Calculated properties

Compound  Space group  System  Theory  Remark  Result
tetragonal Cu1 P2 Sc3 Te2  P-4m2  -  PET-OMat-S+D3(BJ) (machine-learned potential)  doubtful: it relaxed to a cell whose proportions differ from the given one's by over 8%  lowest q = 0 optical phonon frequency ν<sub>opt</sub> (minus sign if imaginary) -61.30 1/cm
ZrCo2P2  P-3m1  -  MACE-MPA-0 (machine-learned potential)  -  bulk elastic modulus 152 GPa
hexagonal Ag3 Ti1  P6<sub>3</sub>/mmc  -  MACE-MPA-0 (machine-learned potential)  -  lowest q = 0 optical phonon frequency ν<sub>opt</sub> (minus sign if imaginary) 61.51 1/cm
tetragonal Al4 Co5 Fe2 Mn1  I4/mmm  -  r²SCAN  -  near-Fermi-level density of states (DOS, window half-width ≈ 0.4 eV) 0.320 states/eV per atom; spin polarization near the Fermi level 14.87 %; maximum zone-centre phonon frequency ω<sub>max</sub> of the modelled cell 382.9 1/cm; largest local magnetic moment (spin contribution) 3.344 μB; energy of mixing ΔE<sub>mix</sub> (reference states: FeCo<sub>3</sub>Al<sub>2</sub> and FeMn<sub>3</sub>Al<sub>2</sub>, both in space group P4/mmm) 25.21 meV per atom
tetragonal Pd1 Pt1 Ti1 Zn1  I-4m2  -  r2SCAN-L  -  near-Fermi-level density of states (DOS, window half-width ≈ 0.2 eV) 0.611 states/eV per atom; avg. Fermi velocity v<sub>F</sub> 1.676 10⁵ m/s
tetragonal Cu2 P4 Si1 Sn1  I-4  -  GGA-PBEsol  -  bulk elastic modulus 92 GPa
monoclinic Ge1 K1 Mg3 P4 Rb1  P2  -1.2% uniaxial strain along [001]  GGA-PBEsol  -  lowest q = 0 optical phonon frequency ν<sub>opt</sub> (minus sign if imaginary) 56.70 1/cm
trigonal Al2 N2 Ti3 V1  P3m1  -  PET-MAD-S 1.6 (machine-learned potential)  -  Hill shear modulus 115.7 GPa; Hill-averaged Young's modulus 272.0 GPa; second-order elastic constant C<sub>11</sub> 262.9 GPa; second-order elastic constant C<sub>12</sub> 39.17 GPa; second-order elastic constant C<sub>13</sub> 91.25 GPa; second-order elastic constant C<sub>33</sub> 307.1 GPa
tetragonal Ag2 Cd1 S4 Sn1  I-42m  -  DFT-LDA  -  atomic volume 23.1 Å³ per atom
BiAlF6  R-3  at 16 GPa  GGA-PBEsol  -  calculated E<sub>g</sub> (direct) 5.178 eV
cubic Pt1 Si2  Fm-3m  -  HSE  -  atomic volume 15.9 Å³ per atom
orthorhombic B1 Ga3 Ta3  Imm2  -  GAM  doubtful: the cell and its end members may not have kept one structure  energy of mixing ΔE<sub>mix</sub> (reference states: Ta<sub>3</sub>B<sub>4</sub> and Ta<sub>3</sub>Ga<sub>4</sub>, both in space group Immm) 306.8 meV per atom